Simulation summary

HfTi3Zn2 (space group P4/mmm) by r2SCAN => real part of the dielectric function at 633 nm -1.8, imaginary dielectric function ε2(633 nm) 21
Li2 Sn1 Zn1 (space group Fm-3m) by r2SCAN => average Bader volume per Li atom 3.5 Å^3, average Bader volume per Zn atom 23.4 Å^3, average Bader volume per Sn atom 36.5 Å^3